Calculated properties

InAlTe₃ (#9), carriers: electrons, per-atom: 0.02 by r²SCAN -> T_c at 0.02 e/atom electron doping (r2SCAN) 0.1 K, r2SCAN superconducting transition temperature from anisotropic theory with 0.02 added electrons per atom 0.2 K, e-ph coupling parameter for 0.02 excess electrons per atom using the r²SCAN functional 0.35, r2SCAN logarithmically averaged phonon energy ħω_log with 0.02 added electrons per atom 8.5 meV
GaSeCl (#58), carriers: electrons, per-atom: 0.02 by r²SCAN -> T_c at 0.02 e/atom electron doping (r2SCAN) 0.5 K, r2SCAN superconducting transition temperature from anisotropic theory with 0.02 added electrons per atom 0.7 K, e-ph coupling parameter for 0.02 excess electrons per atom using the r²SCAN functional 0.41, r2SCAN logarithmically averaged phonon energy ħω_log with 0.02 added electrons per atom 11.1 meV
cubic BaSnO₃ (#221), carriers: electrons, per-atom: 0.02 by r²SCAN -> T_c at 0.02 e/atom electron doping (r2SCAN) 0.0 K, r2SCAN superconducting transition temperature from anisotropic theory with 0.02 added electrons per atom 0.0 K, e-ph coupling parameter for 0.02 excess electrons per atom using the r²SCAN functional 0.14, r2SCAN logarithmically averaged phonon energy ħω_log with 0.02 added electrons per atom 53.2 meV
SiTe (#36), carriers: electrons, per-atom: 0.02 by r²SCAN -> T_c at 0.02 e/atom electron doping (r2SCAN) 0.5 K, r2SCAN superconducting transition temperature from anisotropic theory with 0.02 added electrons per atom 0.7 K, e-ph coupling parameter for 0.02 excess electrons per atom using the r²SCAN functional 0.42, r2SCAN logarithmically averaged phonon energy ħω_log with 0.02 added electrons per atom 8.6 meV
ZrSn₂O₆ (#162), carriers: electrons, per-atom: 0.02 by r²SCAN -> T_c at 0.02 e/atom electron doping (r2SCAN) 1.3 K, r2SCAN superconducting transition temperature from anisotropic theory with 0.02 added electrons per atom 3.3 K, e-ph coupling parameter for 0.02 excess electrons per atom using the r²SCAN functional 0.37, r2SCAN logarithmically averaged phonon energy ħω_log with 0.02 added electrons per atom 51.4 meV
SrCu₂O₂ (#141), carriers: electrons, per-atom: 0.02 by r²SCAN -> T_c at 0.02 e/atom electron doping (r2SCAN) 0.0 K, r2SCAN superconducting transition temperature from anisotropic theory with 0.02 added electrons per atom 0.0 K, e-ph coupling parameter for 0.02 excess electrons per atom using the r²SCAN functional 0.26, r2SCAN logarithmically averaged phonon energy ħω_log with 0.02 added electrons per atom 17.0 meV